DFT results

Within DFT-r2SCAN, TaNi6Zn5 (space group Cmmm) is found to have a spectral width of the indefinite-permittivity range of 0.00 eV and an average imaginary part of the interband relative permittivity (800–2500 nm) of 34.
Sr2PtGa4Ge3 (space group P-4m2) was studied in DFT-r2SCAN, where its spectral width of the indefinite-permittivity range equals 0.06 eV and its average imaginary part of the interband relative permittivity (800–2500 nm) equals 32.
MgCu4Si2 (space group R-3m) was studied in DFT-r2SCAN, where its spectral width of the indefinite-permittivity range equals 0.00 eV and its average imaginary part of the interband relative permittivity (800–2500 nm) equals 7.9.
SrRh3Ge2 (space group Imma) was studied in DFT-r2SCAN, where its spectral width of the indefinite-permittivity range equals 0.00 eV and its average imaginary part of the interband relative permittivity (800–2500 nm) equals 21.
Ba8PdAu2N (space group Cmmm) was studied in DFT-r2SCAN, where its spectral width of the indefinite-permittivity range equals 0.00 eV and its average imaginary part of the interband relative permittivity (800–2500 nm) equals 24.
AgZnGa2 (space group C2/c) was studied in DFT-r2SCAN, where its spectral width of the indefinite-permittivity range equals 0.00 eV and its average imaginary part of the interband relative permittivity (800–2500 nm) equals 73.
CoRu3As8 (space group P2/m) was studied in DFT-r2SCAN, where its spectral width of the indefinite-permittivity range equals 0.00 eV and its average imaginary part of the interband relative permittivity (800–2500 nm) equals 5.8.
Within DFT-r2SCAN, Ca3Ag4Ga2 (space group C2/m) is found to have a spectral width of the indefinite-permittivity range of 0.00 eV and an average imaginary part of the interband relative permittivity (800–2500 nm) of 46.
Cu2Ga (space group Pnma) was studied in DFT-r2SCAN, where its spectral width of the indefinite-permittivity range equals 0.00 eV and its average imaginary part of the interband relative permittivity (800–2500 nm) equals 17.
Within DFT-r2SCAN, La3Pt2Zn9 (space group Immm) is found to have a spectral width of the indefinite-permittivity range of 0.00 eV and an average imaginary part of the interband relative permittivity (800–2500 nm) of 52.
Ag3ZnGaAl (space group P2_1/m) was studied in DFT-r2SCAN, where its spectral width of the indefinite-permittivity range equals 0.00 eV and its average imaginary part of the interband relative permittivity (800–2500 nm) equals 72.
Mg7Zn2Ga2 (space group C2/m) was studied in DFT-r2SCAN, where its spectral width of the indefinite-permittivity range equals 0.00 eV and its average imaginary part of the interband relative permittivity (800–2500 nm) equals 79.
Within DFT-r2SCAN, Y2Pd2Ga3 (space group C2/m) is found to have a spectral width of the indefinite-permittivity range of 0.00 eV and an average imaginary part of the interband relative permittivity (800–2500 nm) of 46.
Within DFT-r2SCAN, PdSn (space group Pnma) is found to have a spectral width of the indefinite-permittivity range of 0.00 eV and an average imaginary part of the interband relative permittivity (800–2500 nm) of 31.
Sc2RhZn (space group Pmma) was studied in DFT-r2SCAN, where its spectral width of the indefinite-permittivity range equals 0.00 eV and its average imaginary part of the interband relative permittivity (800–2500 nm) equals 34.
Ca2Sc3S6 (space group C2/m) was studied in DFT-r2SCAN, where its spectral width of the indefinite-permittivity range equals 0.07 eV and its average imaginary part of the interband relative permittivity (800–2500 nm) equals 0.09.
Within DFT-r2SCAN, Ac3AgHg2 (space group Cmmm) is found to have a spectral width of the indefinite-permittivity range of 0.00 eV and an average imaginary part of the interband relative permittivity (800–2500 nm) of 33.
Within DFT-r2SCAN, Mg3Ni2RhIn3 (space group P-62m) is found to have a spectral width of the indefinite-permittivity range of 0.00 eV and an average imaginary part of the interband relative permittivity (800–2500 nm) of 38.
Within DFT-r2SCAN, Ti10In3Sb3 (space group P-62m) is found to have a spectral width of the indefinite-permittivity range of 0.00 eV and an average imaginary part of the interband relative permittivity (800–2500 nm) of 35.
Mg2RhIn2 (space group I4_1/amd) was studied in DFT-r2SCAN, where its spectral width of the indefinite-permittivity range equals 0.00 eV and its average imaginary part of the interband relative permittivity (800–2500 nm) equals 30.
Within DFT-r2SCAN, Zr3Ni5 (space group Cmcm) is found to have a spectral width of the indefinite-permittivity range of 0.00 eV and an average imaginary part of the interband relative permittivity (800–2500 nm) of 54.
Within DFT-r2SCAN, Ca4RhIn (space group C2/c) is found to have a spectral width of the indefinite-permittivity range of 0.00 eV and an average imaginary part of the interband relative permittivity (800–2500 nm) of 39.
Within DFT-r2SCAN, Nb3V2Rh (space group Cmmm) is found to have a spectral width of the indefinite-permittivity range of 0.00 eV and an average imaginary part of the interband relative permittivity (800–2500 nm) of 69.
NbMo4 (space group C2/m) was studied in DFT-r2SCAN, where its spectral width of the indefinite-permittivity range equals 0.00 eV and its average imaginary part of the interband relative permittivity (800–2500 nm) equals 31.